First-principles data

Crystal  Symmetry  System  Theory  Remark  Mean electron effective mass [m_e]
TiSiC2  P3m1  -  LAK  -  0.79
KScHf2O6  Pmm2  on the lattice of KScTi2O6  r2SCAN meta-GGA  -  0.91
monoclinic Mg2GaAl3O8  C2/m, No. 12  (100) biaxial strain, ε = -0.8%  DFT (PBE)  -  0.34
orthorhombic PZT 50/50  Pmm2, No. 25  space group Pmm2 prior to optimization  DFT (PBE)  doubtful  1.15